crystal & space group & case & functional & result \\
\hline
Ru2Ni3CuAl6 & P4mm & neutral Ru vacancy (site 1 of 2), 48-atom cell, from the pure elements & PET-OMat-S (machine-learned potential) & formation energy 1.3 eV \\
CoNiCu4 & Cm & (010) surface, 7.4 Å film & PBEsol & total magnetic moment per atom 0.3 Bohr magnetons per atom \\
CsAgO & I4/mmm, #139 & - & r²SCAN & G_Hill 9.23 GPa; polycrystalline Young's modulus (Hill) 24.63 GPa; elastic constant C11 40.94 GPa; elastic constant C12 17.55 GPa; elastic constant C13 14.90 GPa; elastic constant C33 46.64 GPa \\
Pt₂Pd₅ & C2/m, #12 & - & PBEsol & V/N 15 Å3/atom \\
Mg₂CuAl(11-20) & P6₃/mmc, #194 & film 10.9 angstroms in thickness & r²SCAN & workfunction 4.1 eV \\
LaOBr (lanthanum oxide bromide) & P4/nmm, #129 & (101) facet, film 14.3 angstroms in thickness & MS-PBEl & conduction band minimum below the vacuum level 0.8 eV \\
CdHg3SeTe3 & R3m & As substituting for Se, 1 in 4 & LDA & calculated gap between the highest occupied and lowest unoccupied levels 0.000 eV \\
CoPt₂Cu(11-20) & R3m, #160 & film 5.3 angstroms in thickness & PBEsol & density of states N(E) averaged over approximately E_F ± 0.2 eV 0.989 states/eV per atom; spin polarization near the Fermi level -40.04 %; maximum spin magnetic moment on a single atom 2.027 μB \\